DFT results

optB86b-vdW on r²SCAN geometries gives a neutral Ru vacancy in RuTi [Pm-3m] (remark: not checked against measurements) a formation energy referenced to bulk Ru of 2.67 eV.
PBE0-D3(BJ)//ωB97X-D3(BJ) predicts that cleavage of the TaO–Cl bond in gas-phase TaOCl (remark: not checked against measurements; a ground state's spin is unsure; lacks the spin-orbit correction) has a dissociation energy at 0 K of 4.66 eV.
harmonic transition-state theory on r²SCAN+rVV10//rev-vdW-DF2 gives the reaction Al(N(CH3)2)3* + TiI4* → Al(N(CH3)2)3I* + TiI3* on Al-terminated γ-TiAl(110) (remark: the same calculation in rev-vdW-DF2 missed its lab check on barriers; the energy of spin polarization is rev-vdW-DF2's; the program warned about an electronic state; close to its periodic image, so may depend on the cell's size; the slab's lower magnetic state isn't used) a common logarithm of the rate constant of the back reaction in s⁻¹ per site, at 300 °C and unit coverages of 2.2.
r²SCAN gives Sc on Al's site at the I1 stacking fault on (0001) in AlN [P63mc] (charge 0) (remark: not checked against measurements) a segregation energy at the site closest to the fault plane (negative = bound) of -0.039 eV and a change in fault energy per 1% of sites, estimated for a dilute random solid solution of 3.6 mJ/m².
harmonic transition-state theory on rev-vdW-DF2 gives the reaction O2* → 2 O* on Ni/Si-terminated NiSi(010) (axes b < a < c) (remark: this method missed its lab check on barriers; it probably has a faster way to split; no saddle was found on the path) a log10 kf(200 °C) in s⁻¹ of 13.0, a log10 kf(300 °C) in s⁻¹ of 13.1, a log10 kf(400 °C) in s⁻¹ of 13.1, a common logarithm of the rate constant of the back reaction in s⁻¹ per site, at 300 °C and unit coverages of -21.7 and a log10 of the reactive sticking coefficient at 300 °C of 0.0.
DLPNO-CCSD(T)/CBS//B3LYP-D4 plus ωB97M-V/SMD solvation gives Si-F hydrolysis of Si(OSiH3)3-F (fluorinated SiO2 cluster model, aqueous, HF-assisted) (3 additional explicit water molecules, 1 M etchant, associative mechanism) (remark: this method missed its lab check; in ωB97M-V/SMD it lies below a neighboring minimum, so is no barrier from that side) an activation free energy ΔG‡ from the isolated reactants to TS1 at 25 °C (H transfer with formation of the Si-O bond) of 75.1 kJ/mol.
PBEsol on rescaled r²SCAN geometries gives a free-standing 2.95 nm thick (110) film of RuAl [Pm-3m] (14 atomic layers, with 7.9 H atoms/nm² adsorbed in an ordered layer on the top face, 300 K, current along [001]) (remark: not checked against measurements; a slightly lower magnetic state may exist) a width-normalized ballistic conductance at ΔEF = -0.2 eV of 44.6 G₀/nm, a width-normalized ballistic conductance at ΔEF = -0.1 eV of 45.0 G₀/nm, a width-normalized ballistic conductance at ΔEF = +0.1 eV of 42.2 G₀/nm and a width-normalized ballistic conductance at ΔEF = +0.2 eV of 38.7 G₀/nm.
RPBE//rev-vdW-DF2 predicts that the reaction Pt(MeCp)* → Pt* + (MeCp)* on Si-terminated PtSi(011) (axes b < a < c) (remark: the saddle is mainly another motion than the bond's breaking) has an energy barrier for the surface reaction from the adsorbed initial state of 0.74 eV.